First-principles data

r2SCAN meta-GGA predicts that C(O)-C(O) in monoclinic hafnium(IV) oxide in No. 14 (charge +1, at a 3-fold site of O, C1 symmetry, atom: the other of the defect's two C, with 1 C and 3 Hf as neighbours) has an on-site IFC along the stiffest principal axis (rest of the lattice fixed) of 62.8 eV/Å², a self-force constant along the middle principal axis with the rest of the lattice frozen of 9.31 eV/Å² and an on-site IFC (softest axis, other atoms fixed) of 7.66 eV/Å².
r2SCAN meta-GGA gives C on Al's site next to Zr on Al's site in alpha-Al2O3 in R-3c (charge +2, C3 symmetry, atom: the defect's C, with 3 O as neighbours) an on-site IFC along the stiffest principal axis (rest of the lattice fixed) of 67.4 eV/Å², a self-force constant along the middle principal axis with the rest of the lattice frozen of 67.1 eV/Å² and an on-site IFC (softest axis, other atoms fixed) of 23.9 eV/Å².
r2SCAN meta-GGA gives C(i) in 4H-carborundum (4H polytype, charge -2, C1 symmetry, atom: the defect's C, with 1 C and 3 Si as neighbours) an on-site IFC along the stiffest principal axis (rest of the lattice fixed) of 59.0 eV/Å², a self-force constant along the middle principal axis with the rest of the lattice frozen of 27.7 eV/Å² and an on-site IFC (softest axis, other atoms fixed) of 7.54 eV/Å².
r2SCAN meta-GGA predicts that As(Si)-N(i) in Si (elemental silicon) (charge 0, Cs symmetry, atom: the defect's N, with 3 Si as neighbours) has an on-site IFC along the stiffest principal axis (rest of the lattice fixed) of 42.7 eV/Å², a self-force constant along the middle principal axis with the rest of the lattice frozen of 15.7 eV/Å² and an on-site IFC (softest axis, other atoms fixed) of 3.15 eV/Å².